crystal  system  functional  remark  result
H-covered Si(001)-2×1, strained by +1.5% in its plane  reaction Ge2H6(g) + H* → GeH3* + GeH4(g) (exchange with a surface group; the molecule's Ge atom gives one of its own H atoms to the leaving group, and takes the surface's) at a surface Si atom, 2.44 nm² cell  transition-state theory on r2SCAN+rVV10  not checked against measurements  log rate (base 10, s⁻¹ per free site) with the gas at 1 Torr as the initial state, at 400 °C -6.6; log rate (base 10, s⁻¹ per free site) with the gas at 1 Torr as the initial state, at 600 °C -4.2; log rate (base 10, s⁻¹ per free site) with the gas at 1 Torr as the initial state, at 800 °C -2.7; log rate (base 10, s⁻¹ per free site) with the gas at 1 Torr as the initial state, at 1000 °C -1.7; log₁₀ of the first-order rate constant for reaction from the adsorbed state, in s⁻¹, at 400 °C 2.0; log₁₀ of the first-order rate constant for reaction from the adsorbed state, in s⁻¹, at 600 °C 4.7
OH-terminated α-cristobalite SiO₂(101), 4.9 single SiOH/nm²  reaction O-SiMe3* + SiH2Cl2 → O-SiH2Cl* + SiMe3Cl (inhibitor's displacement; following O-H* + SiMe3(NMe2) → O-SiMe3* + HNMe2; the grafted Si is bonded to one O of the surface), surface cell area 1.63 nm²  transition-state theory on ωB97M-V//r2SCAN+rVV10  not checked against measurements  log rate (base 10, s⁻¹ per free site) with the gas at 1 Torr as the initial state, at 100 °C -25.5; log rate (base 10, s⁻¹ per free site) with the gas at 1 Torr as the initial state, at 200 °C -20.3; log rate (base 10, s⁻¹ per free site) with the gas at 1 Torr as the initial state, at 300 °C -16.8; log rate (base 10, s⁻¹ per free site) with the gas at 1 Torr as the initial state, at 400 °C -14.4; log₁₀ of the first-order rate constant for reaction from the adsorbed state, in s⁻¹, at 100 °C -19.8; log₁₀ of the first-order rate constant for reaction from the adsorbed state, in s⁻¹, at 200 °C -13.4
otherwise H-covered Si(001)-(2×1) with SB steps (rebonded)  reaction SiHCl3(g) → SiHCl2* + Cl* (dissociative adsorption) at two neighbouring rebonded atoms at a step's foot (bare Ge and bare Ge), surface cell area 4.73 nm²  transition-state theory on rev-vdW-DF2//r2SCAN+rVV10  r2SCAN+rVV10 missed its lab check on barriers  log rate (base 10, s⁻¹ per free site) with the gas at 1 Torr as the initial state, at 400 °C 3.1; log rate (base 10, s⁻¹ per free site) with the gas at 1 Torr as the initial state, at 600 °C 2.8; log rate (base 10, s⁻¹ per free site) with the gas at 1 Torr as the initial state, at 800 °C 2.6; log rate (base 10, s⁻¹ per free site) with the gas at 1 Torr as the initial state, at 1000 °C 2.5; log₁₀ of the first-order rate constant for reaction from the adsorbed state, in s⁻¹, at 400 °C 11.3; log₁₀ of the first-order rate constant for reaction from the adsorbed state, in s⁻¹, at 600 °C 11.4
Ge(100)-(2×1), with one H on each dimer atom  etch step (*Ge)2(*GeH)GeH + CF2(g) → (*Ge)2GeH-CF2-*GeH (CF2 inserting into the Ge-Ge dimer bond), 1.28 nm² cell  transition-state theory on rev-vdW-DF2//r2SCAN+rVV10  r2SCAN+rVV10 missed its lab check on barriers  log10 of the rate of passage through the TS in s⁻¹ per free site from the gas-phase reactant at 1 Torr and 25 °C -5.6; log10 of the rate of passage through the TS in s⁻¹ per free site from the gas-phase reactant at 1 Torr and 250 °C -2.6; log10 of the rate of passage through the TS in s⁻¹ per free site from the gas-phase reactant at 1 Torr and 600 °C -0.9; base-10 logarithm of the first-order rate constant in s⁻¹ for reaction of the adsorbed reactant at 25 °C 2.4; base-10 logarithm of the first-order rate constant in s⁻¹ for reaction of the adsorbed reactant at 250 °C 6.2